First-principles data

Q: What does PET-MAD-S 1.6 (machine-learned potential) give for BaSr3Ta4Ir4 (I4mm)?
A: The average volume per atom is 26.3 Å³/atom.

Task: estimate the DFT-r2SCAN result for the (110) surface of MgScNiCu (F-43m) (8.8-Å-thick slab).
Answer: E<sub>vac</sub> − E<sub>F</sub> 3.61 eV

Task: estimate the DFT (LDA) result for the (110) surface of CsVCl6 (F-43m) (10.6 Å film).
Answer: ionisation energy 7.10 eV

Task: estimate the DFT-r2SCAN result for neutral antisite Cu on the As sublattice (Cu<sub>As</sub>) (site 1 of 3) in Ca<sub>2</sub>Pt<sub>3</sub>CuAs<sub>4</sub> (P-4m2) (calculated in a cell of 30 atoms).
Answer: mean outward displacement of first-shell atoms from the defect site 0.043 Å and maximum change in position of a host atom 0.146 Å